Ti3NbSi2 (Fmm2) by LDA (remark: doubtful: it includes the strain energy of another functional's geometry) -> mixing enthalpy with respect to I4/mcm Ti2Si and I4/mcm Nb2Si -23.28 meV/atom
TiNbSi (Ima2, orthorhombic) by TPSS (remark: doubtful: it includes the strain energy of another functional's geometry) -> mixing enthalpy with respect to I4/mcm Ti2Si and I4/mcm Nb2Si -24.70 meV/atom